La3InCrS7 (P1) | r2SCAN | V/N 23.8 Å³/atom
TiTa (P4/nmm) | r2SCAN | V/N 17.8 Å³/atom